Computed values

formula & space group & method & lowest zone-centre optic mode frequency (negative when imaginary) [1/cm] \\
\hline
Zr3Fe2Cu & P4/mmm, no. 123 & SevenNet-l3i5 (machine-learned potential) & 58.52 \\